Within v2-sregTM, a film, in (100) orientation, of Co<sub>2</sub>FePt (about 7 Å thick) is found to have a N(E) within ~0.2 eV of E<sub>F</sub> of 0.854 states/eV per atom, a spin polarization near the Fermi level of -57.22 % and a max. atomic spin moment m<sub>s</sub> of 3.041 μ_B.